Computed values

| Compound | Space group | Theory | ΔEf [eV/atom] |
|---|---|---|---|
| Bi6 O12 Te1 | R3̄ | GGA-PBEsol | -1.29 |
| C4 La1 Si4 | P6̄m2 | PET-OMAD-S (machine-learned potential) | 0.25 |